First-principles data

| Compound | Functional | Remark | Result |
|---|---|---|---|
| single Bi atom adsorbed at a close-packed step of Cu(100) | transition-state theory on PBEsol with r2SCAN+rVV10's prefactor | the same calculation in r2SCAN+rVV10 missed its lab check on barriers; the prefactor is assumed, and may be tenfold off | push-out rate per path for descending the step at 25 °C 120 s⁻¹; push-out rate per path for descending the step at 100 °C 13000 s⁻¹; push-out rate per path for descending the step at 250 °C 2.8e+06 s⁻¹; push-out rate per path for descending the step at 400 °C 5.4e+07 s⁻¹ |
| a single Au adatom at a close-packed step of Ag(100) | transition-state theory on RPBE with r2SCAN+rVV10's prefactor | the same calculation in r2SCAN+rVV10 missed its lab check on barriers; the prefactor is assumed, and may be tenfold off | push-out rate per path for descending the step at 25 °C 24000 s⁻¹; push-out rate per path for descending the step at 100 °C 930000 s⁻¹; push-out rate per path for descending the step at 250 °C 6.1e+07 s⁻¹; push-out rate per path for descending the step at 400 °C 6.1e+08 s⁻¹ |
| isolated Hf adatom at the A step of stepped Pt(111) (square microfacet) | transition-state theory on PBEsol | the same calculation in r2SCAN+rVV10 missed its lab check on barriers; the adatom is metastable, as it's lower once it enters or rearranges the surface; the prefactor is assumed, and may be tenfold off | push-out rate per path for descending the step at 25 °C 1.6e+10 s⁻¹; push-out rate per path for descending the step at 100 °C 4.4e+10 s⁻¹ |
| a single Bi adatom at an A step (with a square microfacet) of Al(111) | transition-state theory on PBEsol with r2SCAN+rVV10's prefactor | the same calculation in r2SCAN+rVV10 missed its lab check on barriers; the prefactor is assumed, and may be tenfold off | push-out rate per path for descending the step at 25 °C 820000 s⁻¹; push-out rate per path for descending the step at 100 °C 1.5e+07 s⁻¹; push-out rate per path for descending the step at 250 °C 3.9e+08 s⁻¹; push-out rate per path for descending the step at 400 °C 2.4e+09 s⁻¹ |
| single Zn atom adsorbed at a close-packed step of Au(100) | transition-state theory on r2SCAN+rVV10 | this method missed its lab check on barriers; the prefactor is assumed, and may be tenfold off | push-out rate per path for descending the step at 25 °C 39000 s⁻¹; push-out rate per path for descending the step at 100 °C 1.7e+06 s⁻¹; push-out rate per path for descending the step at 250 °C 1.2e+08 s⁻¹; push-out rate per path for descending the step at 400 °C 1.4e+09 s⁻¹ |
| one Fe adatom at the triangular-microfaceted B step of the Rh(111) surface | transition-state theory on RPBE with PBEsol's prefactor | the same calculation in r2SCAN+rVV10 missed its lab check on barriers; the prefactor is assumed, and may be tenfold off | push-out rate per path for descending the step at 25 °C 2.5e+06 s⁻¹; push-out rate per path for descending the step at 100 °C 4e+07 s⁻¹; push-out rate per path for descending the step at 250 °C 9.8e+08 s⁻¹; push-out rate per path for descending the step at 400 °C 5.8e+09 s⁻¹ |
| single Sn atom adsorbed at a close-packed step of V(110) | transition-state theory on r2SCAN+rVV10 with PBEsol's prefactor | this method missed its lab check on barriers; the search for paths was incomplete; the program warned about an electronic state; the prefactor is assumed, and may be tenfold off; only a scale, as the barrier is under 3 kT | push-out rate per path for descending the step at 400 °C 6.5e+10 s⁻¹ |
| single Ti atom adsorbed at a close-packed step of Ir(100) | transition-state theory on RPBE with r2SCAN+rVV10's prefactor | the same calculation in r2SCAN+rVV10 missed its lab check on barriers; the prefactor is assumed, and may be tenfold off | push-out rate per path for descending the step at 25 °C 8.7e-10 s⁻¹; push-out rate per path for descending the step at 100 °C 1.9e-05 s⁻¹; push-out rate per path for descending the step at 250 °C 1.7 s⁻¹; push-out rate per path for descending the step at 400 °C 930 s⁻¹ |
| isolated Al adatom at the A step of stepped Mg(0001) (square microfacet) | transition-state theory on RPBE with r2SCAN+rVV10's prefactor | the same calculation in r2SCAN+rVV10 missed its lab check on barriers; the adatom is metastable, as it's lower once it enters or rearranges the surface; the prefactor is assumed, and may be tenfold off | push-out rate per path for descending the step at 25 °C 7.4e+10 s⁻¹ |
| Ru monomer at an A step (square microfacet) on Ru(0001), with Al at every third edge site | transition-state theory on r2SCAN+rVV10 with PBEsol's prefactor | this method missed its lab check on barriers; the slab's magnetism may be an artefact; the added element's arrangement is assumed; the prefactor is assumed, and may be tenfold off | push-out rate per path for descending the step at 25 °C 250000 s⁻¹; push-out rate per path for descending the step at 100 °C 6.7e+06 s⁻¹; push-out rate per path for descending the step at 250 °C 2.9e+08 s⁻¹ |
| a single Bi adatom at a close-packed step of Ta(110) | transition-state theory on PBEsol | the same calculation in r2SCAN+rVV10 missed its lab check on barriers; the prefactor is assumed, and may be tenfold off | push-out rate per path for descending the step at 25 °C 4.1e-05 s⁻¹; push-out rate per path for descending the step at 100 °C 0.084 s⁻¹; push-out rate per path for descending the step at 250 °C 490 s⁻¹; push-out rate per path for descending the step at 400 °C 60000 s⁻¹ |
| a single Co adatom at a close-packed step of Ni(100) | transition-state theory on RPBE | the same calculation in r2SCAN+rVV10 missed its lab check on barriers; the prefactor is assumed, and may be tenfold off | push-out rate per path for descending the step at 25 °C 3.6 s⁻¹; push-out rate per path for descending the step at 100 °C 970 s⁻¹; push-out rate per path for descending the step at 250 °C 580000 s⁻¹; push-out rate per path for descending the step at 400 °C 2e+07 s⁻¹ |
| isolated Pt adatom at the A step of stepped Ti(0001) (square microfacet) | transition-state theory on RPBE with PBEsol's prefactor | the same calculation in r2SCAN+rVV10 missed its lab check on barriers; the prefactor is assumed, and may be tenfold off | push-out rate per path for descending the step at 25 °C 48 s⁻¹; push-out rate per path for descending the step at 100 °C 6600 s⁻¹; push-out rate per path for descending the step at 250 °C 1.8e+06 s⁻¹; push-out rate per path for descending the step at 400 °C 4e+07 s⁻¹ |
| isolated Zr adatom at the A step of stepped Os(0001) (square microfacet) | transition-state theory on RPBE with r2SCAN+rVV10's prefactor | the same calculation in r2SCAN+rVV10 missed its lab check on barriers; the prefactor is assumed, and may be tenfold off | push-out rate per path for descending the step at 25 °C 0.00062 s⁻¹; push-out rate per path for descending the step at 100 °C 0.86 s⁻¹; push-out rate per path for descending the step at 250 °C 3200 s⁻¹; push-out rate per path for descending the step at 400 °C 310000 s⁻¹ |